First-principles data

formula & symmetry & case & functional & remark & result & observed \\
\hline
tetragonal SnMg$_3$Se$_4$ & I$\bar{4}$2m & (100) surface, d$_{slab}$ = 15.4 Å & MS0 & doubtful: the gap is so narrow that the bands may be crossed or inverted & computed energy band gap 0.02 eV & - \\
zinc orthosilicate-V & - & - & DFT-r2SCAN & - & computed largest gap near E$_F$ 2.883 eV; computed energy of the lowest unoccupied state relative to the highest occupied state 2.883 eV & Zn2SiO4 (willemite, R-3): band gap = 5.4 eV \\
rhombohedral Al$_3$PtCa$_2$ & R$\bar{3}$m & $\mathrm{Mg_{Ca}}$, Mg doping level: 25% & DFT-HSE06 & - & N(E) within ~0.4 eV of E$_F$ 0.335 states/eV per atom & - \\
monoclinic Hg$_4$Se$_3$S & Pm & - & HSE06+D3(BJ) & - & computed energy band gap 1.85 eV & - \\
orthorhombic LaCN$_2$F & Cmcm & (100) surface, d$_{slab}$ = 3.8 Å & DFT-HSE06 & doubtful & ionisation energy 7.01 eV & - \\
NiPtCoSi₃ & R3m, no. 160 & neutral Pt_{Ni} defect, supercell size: 24 atoms & DFT-r2SCAN & - & mean outward relaxation of the nearest neighbours around the defect 0.114 Å; displacement d$_{max}$ of the most displaced host atom 0.145 Å & - \\
SrBeSbH & P3m1 & As substituting for Sb, 1 in 9 & DFT-HSE06 & - & computed largest gap near E$_F$ 1.990 eV; computed energy of the lowest unoccupied state relative to the highest occupied state 1.990 eV & - \\
monoclinic PbNiNa$_2$O$_4$ & P2/m & neutral $\mathrm{V_{Na}}$ (site 1 of 2), 32-atom supercell & HISS & - & computed largest gap near E$_F$ 1.607 eV; computed energy of the lowest unoccupied state relative to the highest occupied state 0.000 eV; cell spin magnetic moment 7 Bohr magnetons; largest on-site spin moment 1.773 Bohr magnetons & - \\
monoclinic GaZnAu$_6$ & C2/m & - & DFT-PBEsol & - & a 5.963 Å; b 6.013 Å; unit-cell parameter c 7.882 Å & - \\
tetragonal Al$_4$InPSb$_4$ & I$\bar{4}$ & - & r²SCAN+D3(BJ) & - & m$_h$* (harmonic average over directions) 0.238 m_0 & - \\
YSi2 & P6/mmm & - & HISS & - & N(E) within ~0.2 eV of E$_F$ 0.508 states/eV per atom; Fermi-surface average of v$_F$ 8.376 10⁵ m/s & - \\
tetragonal Sc$_2$N & I4$_1$/amd & (001) surface, d$_{slab}$ = 11.8 Å & DFT (LDA) & - & N(E) within ~0.2 eV of E$_F$ 0.990 states/eV per atom & - \\